Calculated properties

Crystal  Symmetry  System  Method  Remark  Mean density of states in a window of roughly ±0.4 eV centred on EF [states/eV per atom]
TaMoSe3Te  #25  neutral Mo-on-Ta antisite (next to 6 Se), 24 atoms/cell  DFT (r2SCAN)  doubtful: the cell's symmetry or starting geometry may have kept it from a lower structure  0.514
silver(II) sulfate  #2  -  MVS  -  0.321
PdNiIn4  #69  neutral In interstitial, 24 atoms/cell  HISS  -  0.321
La2Ag4ZnGa3  #115  neutral La vacancy, 30 atoms/cell  HISS  -  0.487